Calculated properties

nickel aluminate (space group #70)
functional: rev-vdW-DF2
remark: doubtful
near-Fermi-level density of states (DOS, window half-width ≈ 0.4 eV): 0.417 states/eV per atom
spin polarisation in the vicinity of the Fermi level: -99.84 %

Ge₃C₂ (space group #8)
functional: PBE
near-Fermi-level density of states (DOS, window half-width ≈ 0.4 eV): 0.103 states/eV per atom

alpha-tin, neutral Li interstitial (Liᵢ), supercell of 32 atoms
functional: PBEsol
near-Fermi-level density of states (DOS, window half-width ≈ 0.4 eV): 0.140 states/eV per atom

ordered YTe₀.₅Se₀.₅ (space group #166)
functional: PBEsol
near-Fermi-level density of states (DOS, window half-width ≈ 0.4 eV): 0.434 states/eV per atom

Cu₂As (space group #129), neutral As-site vacancy (V_As), supercell of 24 atoms
functional: r2SCAN+rVV10
near-Fermi-level density of states (DOS, window half-width ≈ 0.4 eV): 0.308 states/eV per atom

tungsten mononitride (10-10) surface (space group #186), 7.6 Å thin film
functional: PBE
near-Fermi-level density of states (DOS, window half-width ≈ 0.4 eV): 0.587 states/eV per atom

TaWSi4 (space group Cmmm)
functional: RPBE
near-Fermi-level density of states (DOS, window half-width ≈ 0.4 eV): 0.250 states/eV per atom

NaTlIn₂C₂ (space group #187), Pb-on-Tl substitution (Pb_Tl), 1/4 substitution
functional: WC
near-Fermi-level density of states (DOS, window half-width ≈ 0.4 eV): 0.266 states/eV per atom

Zr2TiNbSi4 (space group Pm)
functional: r2SCAN
near-Fermi-level density of states (DOS, window half-width ≈ 0.4 eV): 0.391 states/eV per atom

L12 MnPt₃, Ag-on-Mn substitution (Ag_Mn), 1/8 substitution
functional: PBE
near-Fermi-level density of states (DOS, window half-width ≈ 0.4 eV): 0.860 states/eV per atom
spin polarisation in the vicinity of the Fermi level: 24.20 %
total spin magnetic moment of the cell: 29.27 Bohr magnetons
largest local spin magnetic moment μ_spin: 3.771 Bohr magnetons

TaSSe (space group #156)
functional: LDA
remark: doubtful
near-Fermi-level density of states (DOS, window half-width ≈ 0.4 eV): 0.651 states/eV per atom

Ca2GaSn (space group Amm2), neutral Ga-on-Sn antisite, 28-atom cell
functional: PBEsol
near-Fermi-level density of states (DOS, window half-width ≈ 0.4 eV): 0.447 states/eV per atom